[r²SCAN+SOC] (11-20)-oriented LaRhGa surface in P6_3/mmc, t_film = 4.4 Å (remark: doubtful: it includes the strain energy of another functional's geometry): surface energy = 1.05 J/m²
[DFT (PBEsol)] LiCd2AlSe4 in I-4, neutral Al vacancy, 40-atom cell: average outward breathing displacement of the defect's nearest neighbours = -0.330 angstrom, largest displacement of a host atom = 1.284 angstrom
[DFT (r2SCAN)] (1 0 0)-oriented HfTa2Ge2 surface in P4/mbm, t_film = 13.9 Å: WF = 4.40 eV
[rev-vdW-DF2] HfFePd6 in P63/mmc: density of states within about 0.4 eV of the Fermi energy = 0.648 states/eV per atom, DOS spin polarization near EF = -31.42 %, largest single-site spin moment (m_max) = 3.279 Bohr magnetons
[DFT (PBEsol)] CaCr2Se4 in P2/m, Ti-for-Cr substitution (site 2 of 2), substituted fraction x = 1/8 (remark: doubtful: the moment doesn't fit the electron count, so bands are partly filled on this k-mesh): total magnetization of the cell = 21.65 Bohr magnetons, largest single-site spin moment (m_max) = 2.923 Bohr magnetons
[DFT (PBEsol)] FeCo2F6 in P-31m: density of states within about 0.4 eV of the Fermi energy = 0.945 states/eV per atom, DOS spin polarization near EF = -12.23 %, largest single-site spin moment (m_max) = 3.658 Bohr magnetons
[DFT (PBEsol)] SiBiTe3, neutral Si-on-Bi antisite in a sheet, 30 atoms per supercell (remark: doubtful): total magnetization of the cell = 0.500 Bohr magnetons, largest single-site spin moment (m_max) = 0.097 Bohr magnetons
[r²SCAN+D3(BJ)] ordered HfSnS1.5Se2.5 in P3m1, neutral Hf interstitial, 36 atoms per supercell: computed energy separation between the highest filled and lowest empty states = 0.000 eV